Calculations on KBi4O6I (P6/mmm, hexagonal) with DFT-r2SCAN (remark: doubtful) yield a hole eff. mass (directional harmonic avg.) of 1.342 m0.
With DFT-PBEsol, we obtain for HfZrCo2Ni2Si4 (C2/m, monoclinic) a mean atomic volume of 13.3 Å^3/atom.
Calculations on a (110)-oriented surface of WMoSi4 (tungsten molybdenum silicide) (Cmme, orthorhombic) (film 7.8 angstroms in thickness) with PET-MAD-S 1.6 (machine-learned potential) yield a specific surface energy of 2.52 J/m2.
With revTPSS, we obtain for a (10-10)-oriented surface of AlN (aluminum nitride) (film 13.5 angstroms in thickness) an electron affinity χ of 2.79 eV. Experimentally, AlN (wurtzite, P63mc) has an electron affinity of 1.9 eV (298 K).
With PET-OMat-S (machine-learned potential), we obtain for Mg3ZnCd2Te6 (magnesium zinc cadmium telluride) (Cm, monoclinic) a Hill-averaged shear modulus GH of 13.37 GPa, an aggregate Young's modulus Y (VRH) of 35.57 GPa, a highest Γ-point phonon frequency of the simulation cell of 245.9 cm-1, an E_mix (ref. MgCdTe2 and MgZnTe2, both R3m) of -2.027 meV/atom, a Poisson's ratio (Voigt–Reuss–Hill average) of 0.330 and a longitudinal sound velocity vl (polycrystalline) of 3.398 km/s.
Calculations on WCrSi4 (tungsten chromium silicide) (C2/m, monoclinic) with DFT-r2SCAN yield a density of states within about 0.4 eV of the Fermi energy of 0.118 states/eV per atom.
With PBE+D3(BJ), we obtain for a (10-10)-oriented surface of wurtzite zinc selenide (film 10.3 angstroms in thickness) a specific surface energy of 0.56 J/m2. As measured, ZnSe (F-43m) has a surface energy of 0.6 J/m² ((110) face, fracture energy, fracture experiments).
Calculations on a (001)-oriented surface of RuCoGeSi (P21, monoclinic) (film 14.1 angstroms in thickness) with DFT-PBEsol yield a work function of 4.68 eV.